First-principles data

| Compound | Space group | Case | Method | Result |
|---|---|---|---|---|
| LiBiO₂ | P4mm | - | r2SCAN+rVV10 | net magnetic moment μ 0.00 μB/atom |
| HfFe5 | F-43m | transition: Curie | PBE linear response, mean field | mean-field TC from linear-response exchange parameters 1539 K |
| Ba4Cu3TeO12 | C2/m | - | r²SCAN | largest local moment 0.91 μ_B; saturation magnetisation μ_0M_s 0.00 T; E(lowest non-FM order) − E(FM) -30 meV per magnetic atom |
| LiScSi₂O₆ clinopyroxene | C2/c | - | DD-r2SCANH | calculated E_gap 9.20 eV |
| CsPb₂Br₄Cl | I4/mcm | - | HSE06 | calculated minimum vertical gap between the valence and conduction bands 4.32 eV |
| Mg₂VO₄ | Fd-3m | - | r²SCAN | calculated minimum vertical gap between the valence and conduction bands 0.31 eV |
| YI₃ | R-3 | - | r2SCAN+rVV10 | net magnetic moment μ 0.00 μB/atom |
| FeHfTa₄O₁₃ | Amm2 | - | PBE | ρ_calc 7.44 g cm⁻³; E_hull (compound itself excluded from the hull) 35 meV per atom; cohesive energy 7.16 eV atom⁻¹; electronic DOS g(EF) 0.18 per eV per atom |
| Ag₂MnGaTe₄ | Pmn2₁ | - | r²SCAN | ρ_calc 5.73 g cm⁻³; cohesive energy 2.91 eV atom⁻¹; electronic DOS g(EF) 0.321 per eV per atom |
| KPdF3 | Pm-3m | - | r²SCAN | largest local moment 1.46 μ_B; saturation magnetisation μ_0M_s 0.29 T |
| Er₂Yb₃Mg₄ | I4mm | - | PBE | bulk modulus B 31 GPa |
| UCu₂Sn | P6₃/mmc | - | PBE | volume per atom 19.0 Å³/atom |